| compound | system | method | remark | lowest removal energy found among the sites, with any ligands supplied by the surface [eV] |
|---|---|---|---|---|
| initially bare Si0.5Ge0.5(100), with buckled dimers (p(2×2)), after adsorbing 6.5 O per nm² | removal of one surface atom as GeO(g), 1.23 nm² cell | r2SCAN+rVV10 | not checked against measurements; a rebuilt layer, which a real surface needn't reach; an upper bound; one random arrangement of the alloy | 3.93 |
| mixed H/F-terminated Ge(100)-(2×1), made from the one-H-per-dimer-atom surface by replacing 1.6 H per nm² with F | removal of one surface atom as GeF2(g), 1.28 nm² cell | HSE06//r2SCAN+rVV10 | not checked against measurements; an upper bound | 3.85 |